First-principles data

formula; symmetry; method; result; lab value
Al35H3N36; P3m1, trigonal; r2SCAN meta-GGA; "D_calc 3.20 g cm⁻³; formation energy with respect to competing phases 12 meV atom⁻¹; cohesive energy Ec 5.67 eV atom⁻¹"; -
AlB4ScW2; P6_3/mmc, hexagonal; r2SCAN meta-GGA; "D_calc 9.19 g cm⁻³; formation energy with respect to competing phases 95 meV atom⁻¹; cohesive energy Ec 6.55 eV atom⁻¹; total DOS at the Fermi energy 0.36 per eV per atom"; -
Ti2BN; R-3m; r2SCAN meta-GGA; "D_calc 4.90 g cm⁻³; formation energy with respect to competing phases 32 meV atom⁻¹; cohesive energy Ec 6.52 eV atom⁻¹; total DOS at the Fermi energy 0.25 per eV per atom"; -
Ru8Si7V; Pm-3m, cubic; r2SCAN meta-GGA; "D_calc 8.79 g cm⁻³; formation energy with respect to competing phases 25 meV atom⁻¹; cohesive energy Ec 6.11 eV atom⁻¹; total DOS at the Fermi energy 0.21 per eV per atom"; -
B17PN18; P-6m2; HSE06+D3; "D_calc 2.14 g cm⁻³; formation energy with respect to competing phases 74 meV atom⁻¹"; -
RbSc21Se30; C2/m, monoclinic; r2SCAN meta-GGA; "D_calc 4.17 g cm⁻³; cohesive energy Ec 5.04 eV atom⁻¹; total DOS at the Fermi energy 0.156 per eV per atom"; -
Al7Cu16Ga8LaTe32; P-4, tetragonal; HSEsol; "D_calc 5.70 g cm⁻³; formation energy with respect to competing phases 30 meV atom⁻¹"; -
GeNi2Si3; R-3m, rhombohedral; r2SCAN meta-GGA; "D_calc 5.58 g cm⁻³; formation energy with respect to competing phases 53 meV atom⁻¹; cohesive energy Ec 4.80 eV atom⁻¹; total DOS at the Fermi energy 0.26 per eV per atom"; -
GeHf; I4_1/amd, tetragonal; r2SCAN meta-GGA; "D_calc 11.49 g cm⁻³; formation energy with respect to competing phases 29 meV atom⁻¹; cohesive energy Ec 5.78 eV atom⁻¹; total DOS at the Fermi energy 0.32 per eV per atom"; -
Cl4Cs2Mg; I4/mmm, tetragonal; r2SCAN meta-GGA; "D_calc 3.25 g cm⁻³; formation energy with respect to competing phases -4 meV atom⁻¹; cohesive energy Ec 3.46 eV atom⁻¹"; -
C6Na2Ni2O15; R-3c, rhombohedral; r2SCAN+U; "D_calc 2.69 g cm⁻³; formation energy with respect to competing phases 145 meV atom⁻¹"; -
Nb5S8; C2/m; r2SCAN+rVV10; "D_calc 4.58 g cm⁻³; formation energy with respect to competing phases 116 meV atom⁻¹; cohesive energy Ec 5.73 eV atom⁻¹; total DOS at the Fermi energy 0.43 per eV per atom"; -
YS; P4mm; r2SCAN+rVV10; "D_calc 4.55 g cm⁻³; cohesive energy Ec 5.97 eV atom⁻¹; total DOS at the Fermi energy 0.437 per eV per atom"; YS (Fm-3m): density = 4.95 g/cm³
Ir2Pt2Zn; R-3m, rhombohedral; DFT-LDA; "D_calc 19.96 g cm⁻³; formation energy with respect to competing phases 70 meV atom⁻¹; total DOS at the Fermi energy 0.75 per eV per atom"; -
Na2Se2Zn; Ibam, orthorhombic; r2SCAN+rVV10; "D_calc 3.87 g cm⁻³; formation energy with respect to competing phases 8 meV atom⁻¹; cohesive energy Ec 2.97 eV atom⁻¹"; -
B20 cobalt monosilicide; -; r2SCAN meta-GGA; "D_calc 6.86 g cm⁻³; formation energy with respect to competing phases -105 meV atom⁻¹; cohesive energy Ec 5.18 eV atom⁻¹; total DOS at the Fermi energy 0.14 per eV per atom"; density = 6.6 g/cm³ (cubic)